YNbO4 in P-4m2 / MACE-MPA-0 (machine-learned potential) / energy of formation: -3.04 eV/atom
Al3Cu in R-3m, No. 166 / DFT-LDA / density of states within about 0.2 eV of the Fermi level: 0.359 states/eV per atom
GeSe, isolated sheet, -3% equibiaxial in-plane strain / HSEsol (remark: doubtful: the k-points may have missed a band edge, or a crossing of bands) / calculated smallest direct gap: 1.008 eV
Ga2InAs3 in P3m1, No. 156, (10-10)-plane biaxial strain: +0.8% / DFT (PBEsol) / energy relative to the unstrained cell: 1.058 meV/atom / mean in-plane stress, positive in tension: 0.967 GPa